Within HSE06 at r2SCAN's lattice, the C(O)–Al(Zr) center in monoclinic O2Zr (charge state +2, 3-fold coordinated O site, C1 symmetry) is found to have a mean distance from C to 2 O neighbours (for the defect's C) of 1.356 Å and a mean distance from Al to 3 O neighbours (for the defect's Al) of 1.869 Å.